Computed values

- an extra Ti atom in hydrogenated amorphous silicon carbonitride (SiCN:H) with 39% H, charge 0, mean over cells: DD-PBE0 on r²SCAN geometries (remark: not checked against measurements; the glass is a bond-switching model; an electronic state is unsure; a lower path may be missing) barrier to migrate 10 Å from its lowest site 3.76 eV
- one excess Mn atom in hydrogenated a-SiCN at 39 at.% H, charge state 0, averaged over cells: HSE06 on r²SCAN geometries (remark: not checked against measurements; the glass is a bond-switching model; a lower path may be missing) barrier to migrate 10 Å from its lowest site 2.84 eV